First-principles data

Mn2O8Zn [P-3] was studied in r2SCAN + spin-orbit coupling, where its valence spin splitting equals 0.00 meV, its valence spin splitting coefficient α equals 0.00 eV Å, its conduction spin splitting equals 0.00 meV and its conduction spin splitting coefficient α equals 0.00 eV Å.
Within r2SCAN+rVV10, O8PdRe2 [P-3] is found to have a site moments (Pd) of 1.29 μB.
Br4O12Sr6Te4 [C2/m] was studied in DFT-r2SCAN, where its theoretical least direct gap with spin-orbit coupling equals 4.23 eV.
Au4Ba2GaSi3 [P-4m2] was studied in DFT-r2SCAN, where its energy of formation equals -0.51 eV/atom.